1. bare Cu(111), reaction MeSH → CH3S* + H* (by C-H scission; MeSH = methanethiol), 0.88 nm² cell, gas at 10 Pa: transition-state theory on rev-vdW-DF2//r²SCAN+rVV10 (remark: this method missed its lab check on sticking probabilities; with estimated vibrations) log10 of the forward rate constant from the adsorbed state (s⁻¹) at 250 °C -0.2